compound	symmetry	method	D(E) averaged from about 0.2 eV below to about 0.2 eV above EF [states/eV per atom]
Ta5C3Sb2	R-3m	vdW-DF3-opt1	0.529
CuSbTe	Pmn2₁, #31	LDA	0.382